vacancy-ordered double perovskite WRb2Cl6, (111) slab, t_film = 11.4 Å by GGA-PBE (remark: doubtful: it includes the strain energy of another functional's geometry) => surface energy 0.06 J/m²
chalcopyrite GaAgS2 (I-42d), (110) slab, t_film = 6.0 Å by DFT-LDA => ionization potential 6.13 eV